DFT results

1. C10H2I2O2S2 (P2_1/c): r2SCAN+rVV10 magnitude of the O quadrupole coupling constant 10.9 MHz, highest-frequency O NQR line 3.25 MHz, Vzz(S) 16.5 ×10²¹ V/m², asymmetry parameter η of the S EFG tensor 0.42, magnitude of the S quadrupole coupling constant 27.6 MHz, highest-frequency S NQR line 14.2 MHz
2. InPdZr2 (P4/mmm): DFT (r2SCAN) Vzz(Zr) 1.04 ×10²¹ V/m², asymmetry parameter η of the Zr EFG tensor 0.00, magnitude of the Zr quadrupole coupling constant 4.43 MHz, highest-frequency Zr NQR line 1.33 MHz, Vzz(Pd) -1.46 ×10²¹ V/m², asymmetry parameter η of the Pd EFG tensor 0.00
3. AgErBaTe3 (Cmcm): r2SCAN+rVV10 electron effective mass m* 0.55 m_0
4. orthorhombic FeYO3 (Pnma): r2SCAN+U shear modulus 91.0 GPa, modulus of elasticity 236 GPa, Poisson's ratio (μ) 0.30, mass density 5.67 g cm⁻³, modulus of hydrostatic compression 193 GPa, AU 0.12 [observed: density 5.667 g/cm³ (perovskite, from unit-cell volume)]
5. Rb2Hg2SnI4 (I4/mmm): r2SCAN+rVV10 Sn 5p electron count per atom (filled states) 2.1, I 5p electron count per atom (filled states) 5.5, centre of gravity of the occupied I 5p states with respect to the Fermi energy -2.83 eV
6. Y3RhPt (P21/c): DFT (r2SCAN) Y 4d electron count per atom (filled states) 1.9, centre of gravity of the occupied Y 4d states with respect to the Fermi energy -2.21 eV, Rh 4d electron count per atom (filled states) 8.5, centre of gravity of the occupied Rh 4d states with respect to the Fermi energy -2.56 eV, Pt 5d electron count per atom (filled states) 9.0, centre of gravity of the occupied Pt 5d states with respect to the Fermi energy -3.64 eV
7. InNbZr2 (P4/mmm): DFT (r2SCAN) shortest Zr–Nb bond length 2.97 Å, shortest Zr–In bond length 3.09 Å
8. Bi2SnS4 (C2/m): r2SCAN+rVV10 average Bader volume of Bi 22.3 Å3, average Bader volume of Sn 22.6 Å3, average Bader volume of S 30.6 Å3